Calculated properties

Nb, thin film exposing the (110) face, about 12 Å thick, with tantalum in place of the outermost niobium; PBE; mean distance to the nearest neighbour: 2.800 Å; height between the outermost atoms: 9.155 Å; distance from a replaced site to the nearest atom of the rest of the film: 2.784 Å
Hf₄N₃ (space group I4/mmm, no. 139), (100) face, 11.3 Å slab; PBE; mean distance to the nearest neighbour: 2.218 Å; distance between the film's outermost nuclei: 9.305 Å; shortest distance between two atoms: 2.171 Å